compound & case & method & remark & d_avg of the bonds involved in the stretching mode [Å] & bond-parallel Cartesian force constant k_∥ between the two bonded atoms [eV/Å²] & proportion of the band due to the named motion [%] \\
\hline
a-SiO2 terminated by OH at an areal density of 4.1 nm⁻² & band of the C-C stretch of CH3 bonded to C (mixed with the rock of CH3 bonded to C; the higher in wavenumber of 2 such; 2 modes per cell) at the reacting site after the step O-H* + SiMe3(NEt2) → O-SiMe2(NEt2)* + CH4, 1.5 nm² per periodic cell & r2SCAN+rVV10 & one small patch, and a learned potential made the glass; the product may have lower forms & 1.524 & 18.1 & 40 \\